First-principles data

Compound & Symmetry & Case & Functional & Remark & Result \\
\hline
HfZrO$_{4}$ & Pc, #7 & hafnium-site silver (Ag$_{Hf}$), polar orthorhombic phase, Hf and Zr in alternate (001) planes, charge 0, spin 1/2, about C1 symmetry, nucleus: O with 1 Ag at 2.06 Å, 2 Zr at 2.15 to 2.31 Å and 1 Hf at 2.19 Å, 2.64 Å from the atom with the most spin & r2SCAN on HSE06 geometries & - & ¹⁷O quadrupole coupling constant -5.01 MHz; net unpaired spin inside the atomic Voronoi polyhedron 0.015 electrons \\
polar orthorhombic HfO$_{2}$ with Ti substituting for 6.25% of the cations & - & (001) epitaxial film, biaxial strain of 0%, alloy modelled by one Hf$_{30}$Ti$_{2}$O$_{64}$ SQS, spatially uniform switching via a tetragonal structure & LDA & not checked against measurements & energy barrier for polarization reversal 74.2 meV per formula unit; relative energy of the reversed state (initial state = 0, dopants not redistributed) 1.9 meV per formula unit; ferroelectric polarization P$_{s}$ along c, half of the total reversal 2P_s 57.6 μC cm⁻² \\
beta-Ga$_{2}$O$_{3}$ & C2/m, #12 & hafnium–carbon defect pair (Hf$_{Ga}$–C$_{O}$), charge -1, on the Ga site with 6 O at 1.94 to 2.08 Å and the O site with 4 Ga at 1.87 to 2.08 Å, atom: Hf with 5 O at 2.00 to 2.25 Å and 1 C at 2.10 Å, part of the defect & r²SCAN & - & ground-state partial charge on hafnium from Bader analysis 2.52 e \\
amorphous HfO2 with 6.7 OH per nm², then modified (added HCl: 0.8 per nm²) & - & recoil ejection of H2O from the surface, kick along the outward normal to the group H2O as a whole, which has 1 O-Hf bond to the surface and whose O lies 0.73 Å below the highest atom, 1.19 nm² cell at 0 K & r²SCAN & a learned potential made the glass & O–Hf bond length to the surface before the recoil 2.19 angstrom; average length of the O-H bonds within the group before the kick 1.01 angstrom; sum of Bader charges over the group's atoms prior to recoil 0.02 e; Bader partial charge on the recoil oxygen atom before it is kicked -1.31 e; avg. Bader charge (bonded Hf neighbors, pre-kick) 2.63 e \\
amorphous oxide with a metal composition of In:Ga:Zn = 1:4:1 & - & O atom (bonded to 1 In and 2 Ga; to 1 In and 3 Ga without the defect; 2.04 Å from the defect) at an O vacancy holding two H (charge +2; as one H on metal and a hydroxyl; the missing O was bonded to 1 In, 1 Ga and 2 Zn; nearest metals Zn at 1.9 Å, Zn at 2.0 Å, Ga at 2.2 Å, In at 2.4 Å and Ga at 3.5 Å) & r²SCAN & not checked against measurements; a learned potential made the glass; the structure isn't a minimum in HSE06; without the cell's charged background, about 0.2 eV higher per unit of positive charge; with the core hole its sign may differ & initial-state O 1s core-level shift (CLS) from the mean O binding energy in the defect-free film 0.18 eV; initial-state ΔBE(O 1s) vs. the same atom without the defect 0.26 eV \\
Y/W co-substituted Pca2₁ HfO$_{2}$ (Y on 6.25% of cation sites, W on 3.12% of cation sites) & - & σ = 0, single SQS configuration, Hf$_{29}$Y$_{2}$WO$_{64}$ & r2SCAN+rVV10 & not checked against measurements & cell parameter a 5.244 angstrom; b 5.033 angstrom; unit-cell parameter c 5.059 angstrom \\
polar o-HfO$_{2}$ with 6.25% of the cations replaced by Ba and 3.12% of the O sites left vacant as compensation & - & (111) epitaxial film, 0% biaxial strain, alloy modeled by one Hf$_{30}$Ba$_{2}$O$_{62}$ SQS & LDA & not checked against measurements & orientationally averaged static dielectric constant, clamped cell 21.6; static relative permittivity ε$_{r}$ along the film normal at constant strain 22.3; direction-averaged optical permittivity 5.12; static dielectric constant along the long a axis at fixed strain 20.0; b-axis static k value at fixed strain 22.1; low-frequency dielectric constant along [001], the polar axis, at constant strain 22.8 \\
C & Fd-3m & S on C's site next to a vacancy of C, in its lowest form at each charge & HSE06 & - & relaxation volume in charge state -2 with the Fermi level at the valence band maximum 4.3 Å3; defect relaxation volume in charge state -2 at E$_{F}$ = E$_{CBM}$ 2.6 Å3; rate of change of the formation energy with equibiaxial tensile strain in (001), charge -2, Fermi level at the top of the valence band -225 meV/%; dE_f/dε for uniaxial stress ∥ [110] (ε > 0 in tension, q = -2, E$_{F}$ = E$_{VBM}$, min. over orientations) -196 meV/%; maximum strain derivative of the defect formation energy over orientations, uniaxial tension along [110], charge state -2, Fermi level at the VBM -27 meV/% \\
amorphous Ga-Zn mixed oxide with a molar Ga-to-Zn ratio of 1:2 & - & Zn atom (bonded to 4 O; 2.61 Å from the defect) at an O vacancy (charge +2; the missing O was bonded to 1 Ga and 2 Zn; nearest metals Ga at 1.9 Å, Zn at 2.6 Å, Zn at 3.0 Å, Ga at 3.0 Å and Zn at 3.6 Å) & LAK on r2SCAN geometries & such values missed their lab check; a learned potential made the glass & ⁶⁷Zn quadrupolar coupling constant C_Q -35.1 MHz \\
Si(110), with one H on each top Si atom & - & ordered monolayer of the alkyne C20H38 (Si-H* + R-C≡CH → Si-CH=CHR*, R = octadecyl), 4.79 molecules per nm², 2 per cell & rev-vdW-DF2 & - & total number of gauche linkages in the tails 0 per cell; mean number of adsorbate–substrate bonds 1 per molecule; mean bonding distance between carbon in the molecule and silicon in the surface 1.88 angstrom \\
amorphous In-Ga mixed oxide with a molar In-to-Ga ratio of 2:1 & - & Ga atom (bonded to 4 O; 3.34 Å from the defect) at an O vacancy (charge +2; the missing O was bonded to 3 In and 1 Ga; nearest metals In at 2.4 Å, Ga at 2.5 Å, In at 2.5 Å, In at 2.6 Å and Ga at 3.3 Å) & r²SCAN & not checked against measurements; a learned potential made the glass; includes a lasting rearrangement of the glass; without the cell's charged background, about 0.2 eV higher per unit of positive charge; with the core hole its sign may differ & initial-state Ga 1s core-level shift (CLS) from the mean Ga binding energy in the defect-free film 0.20 eV; initial-state ΔBE(Ga 1s) vs. the same atom without the defect 0.15 eV \\
oxygen vacancy with an added chlorine atom near the interface of amorphous SiO$_{2}$ deposited on β-Ga$_{2}$O$_{3}$($\bar{2}$01) & - & 1.0 Å into β-Ga$_{2}$O$_{3}$ from interface 1 & HSE06 & one site in one model; this method missed its lab check & 69Ga isotropic hyperfine interaction at the main spin-bearing atom, charge state 0 5963.7 MHz \\
amorphous In-Zn oxide (In:Zn = 1:2) & - & O atom (bonded to 1 In and 3 Zn at 1.99 to 2.27 Å), defect-free, quenched sample 5 & LAK on r2SCAN geometries & such values missed their lab check; a learned potential made the glass; the sign means little, as η is near 1 & ¹⁷O quadrupolar coupling constant C_Q 3.53 MHz \\
TiC & Fm$\bar{3}$m, #225 & vacancy-mediated migration of palladium, substitutional on the C site, paired with V_C & r²SCAN & not checked against measurements & solute–vacancy binding enthalpy at 0 K (positive when the pair is bound) 0.11 eV \\
Ni$_{2}$Si & Pnma, #62 & vacancy-mediated migration of calcium, substitutional on the Ni site, paired with a Ni vacancy, b < a < c setting & RPBE on r2SCAN geometries & not checked against measurements & solute–vacancy binding enthalpy at 0 K (positive when the pair is bound) 0.45 eV \\
amorphous Ga-Zn oxide (Ga:Zn = 2:1) & - & O atom (bonded to 1 Ga and 2 Zn; 3.06 Å from the defect) at an O vacancy holding one H (charge +1; as H on metal; the missing O was bonded to 2 Ga and 1 Zn; nearest metals Ga at 1.9 Å, Zn at 2.0 Å, Ga at 2.5 Å, Ga at 2.5 Å and Zn at 3.5 Å) & LAK on r2SCAN geometries & such values missed their lab check; a learned potential made the glass; includes a lasting rearrangement of the glass & ¹⁷O quadrupolar coupling constant C_Q 4.83 MHz \\
clean Cu(111) & - & P atom (bonded to 3 N, and to Cu of the surface) of intact adsorbed P(NMe2)3, surface coverage 1.14 nm⁻² & PBEsol ΔSCF on r2SCAN+rVV10 geometries & not checked against measurements & core-level P 2p3/2 binding-energy shift (relative to P bonded to 3 N in gaseous P(NMe2)3, after adding the adsorbate-free surface's work function) 0.49 eV \\
GaN(10$\bar{1}$0) surface with one NH$_{2}$ on every surface Ga atom and one H on every surface N atom & - & etch step *Ga + *NH2 + HF(g) + H2O(g) → *Ga-F + H2O(g) + NH3(g) (HF turning NH2 into NH3, with H2O as the proton's relay), supercell cross-section 0.99 nm² & r2SCAN+rVV10 & - & newly formed Ga–F bond distance in the product state 1.82 angstrom \\
V_O–Cl complex near the a-La$_{2}$O$_{3}$/a-SiO$_{2}$ interface & - & depth in a-La$_{2}$O$_{3}$ = 0.5 Å, relative to interface 1 & HSE06 & one site in one model; not checked against measurements & energy change on passivation, atoms exchanged with Cl$_{2}$ molecules, Fermi level at midgap of amorphous La$_{2}$O$_{3}$ (negative if exothermic) -2.39 eV; energy of reaction for passivation from HCl with 1/2 H$_{2}$ given off, Fermi energy at midgap of amorphous La$_{2}$O$_{3}$ (negative = exothermic) -1.41 eV \\
clean NiAl(110) surface & - & C atom (in a molecule with no bond to the surface; bonded to 3 H and N; C-N 1.44 Å; one of 8 alike) of intact adsorbed Ta(NMe2)5, surface coverage 1.08 nm⁻² & r2SCAN ΔSCF on r2SCAN+rVV10 geometries & its lab check passed, but had no case like this & binding energy of the C 1s photoemission line (zero at the Fermi level, calibrated using one measured line) 284.75 eV \\
reaction Ni(iPr-dad)* → Ni(CH3CH(CH3)NCHCHNC(CH3)CH3)* + H* on Ni/Si-terminated NiSi(010) (axes b < a < c) & - & iPr-dad: 1,4-diisopropyl-1,4-diazabutadiene & rev-vdW-DF2 & - & stretched C-H bond length in the TS geometry (bond breaking) 1.70 angstrom; transition-state imaginary-mode wavenumber with immobile slab atoms, sign dropped 497 1/cm; transition-state net Bader charge of the adsorbate -1.50 e; ZPE(TS) − ZPE(reactant state) -0.16 eV \\
B migration along the hcp Ru (10$\bar{1}$3)[1$\bar{2}$10] symmetric tilt GB & - & - & RPBE & the same calculation in r2SCAN missed its lab check & sum of migration energy along [1$\bar{2}$10] and any defect formation energy 2.15 eV; sum of migration energy along [30$\bar{3}$$\bar{2}$] and any defect formation energy 3.23 eV; minimum activation energy over directions, referenced to bulk diffusion 0.48 eV; Q$_{gb}$ − Q$_{v}$ + E$_{seg}$ (minimum over directions, E$_{seg}$ < 0 for segregation) -1.33 eV \\
amorphous-phase In$_{2}$O$_{3}$ & - & O atom (bonded to 3 In; 2.86 Å from the defect) at an O vacancy holding two H (charge +2; as one H on metal and a hydroxyl; the missing O was bonded to 4 In; nearest metals In at 2.1 Å, In at 2.1 Å, In at 2.4 Å, In at 2.6 Å and In at 3.5 Å) & LAK on r2SCAN geometries & such values missed their lab check; a learned potential made the glass & ¹⁷O quadrupolar coupling constant C_Q -4.81 MHz \\
the gas-phase dissociation RuH(iPr-amd)(CO)2⁺ → RuH(CO)2 + iPr-amd⁺ (rearranged) & - & iPr-amd: N,N'-diisopropylacetamidinato & ωB97M-V//ωB97X-D3(BJ) & not checked against measurements & D(0 K) 2.63 eV \\